DFT-r2SCAN predicts that Yb₃As₂ [R3̄] has a formation enthalpy of -1.36 eV/atom. DFT-PBE gives monoclinic KOH [P21] a formation enthalpy of -1.32 eV/atom. As measured, KOH (monoclinic, P21/m) has a formation enthalpy of -424.7 kJ/mol (298.15 K). DFT-PBE predicts that MgTiN₂ [P2/c] has a formation enthalpy of -1.31 eV/atom. DFT-PBE gives Sc₃Ni₂Al₃ [P6̄2m] a formation enthalpy of -0.53 eV/atom. DFT-r2SCAN predicts that TiFeBC [Cmcm] has a formation enthalpy of -0.58 eV/atom. DFT-PBE predicts that YCdGe [P-62m] has a formation enthalpy of -0.53 eV/atom. DFT-r2SCAN predicts that rubidium hexafluorozirconate [Fm3̄m] has a formation enthalpy of -3.62 eV/atom. DFT-HSE06 predicts that copper germanium telluride [Imm2] has a formation enthalpy of -0.19 eV/atom. When Cu2GeTe3 (phase not stated) is measured, the formation enthalpy is -92 kJ/mol (298 K, EMF).